Compound & Symmetry & Theory & Remark & Result \\
\hline
tetragonal Cu$_{4}$Ni$_{3}$Ru & P$\bar{4}$m2 & PBEsol & - & density 9.757 g cm⁻³; average nearest-neighbor distance ⟨d$_{NN}$⟩ 2.484 Å; cell parameter a 3.596 Å; length of lattice vector c 6.992 Å; mean distance between the ruthenium site and the 12 closest atoms 2.540 Å \\
tetragonal Cu$_{4}$Ta$_{3}$ & I4/mmm & MACE-MPA-0 (machine-learned potential) & - & V/N 14.7 A^3/atom \\
orthorhombic Ba$_{2}$In$_{9}$SrZn$_{3}$ & Fmm2 & HSE06 & doubtful: it includes the strain energy of another functional's geometry & formation energy -0.40 eV per atom \\
monoclinic Al$_{5}$CoTi$_{2}$ & C2/m & HISS & - & elastic Debye temperature θ$_{D}$ 595.4 K \\